Simulation summary

| Crystal | Space group | Case | Method | Result |
|---|---|---|---|---|
| zirconium | P63/mmc, #194 | yttrium diffusion by exchange with a vacancy, on Zr's site, paired with a vacancy of Zr | DFT (r2SCAN) | transition-state yttrium magnetic moment 0 μ_B; saddle-point relaxation volume -6.0 Å^3; minimum Y-Zr distance at the transition state 3.17 Å |
| first transition state in the aqueous cleavage of the Si-H bond of Si(SiH3)2(OH)-H (a cluster model of silicon) by HF with H3O⁺ | - | 3 further explicit waters, etchant at 1 mol/L, its parts already together, associative path; at this point: Si-F forms and 2 H transfers | ωB97M-V/SMD//B3LYP-D4 | Si-H WBO (bond to leaving group) 0.93; IAO charge on the central Si atom 0.59 e; IAO charge on the leaving H -0.13 e; Si-F WBO (bond being formed) 0.15 |